Simulation summary

[PBEsol] perovskite BaTiO3 with 4 La for Ba and 4 Sc for Ti in 8 formula units, one quasi-random cell, stress-free (remark: not checked against measurements): energy relative to 0.5 perovskite BaTiO3 + 0.5 perovskite LaScO3 = 72.2 meV per formula unit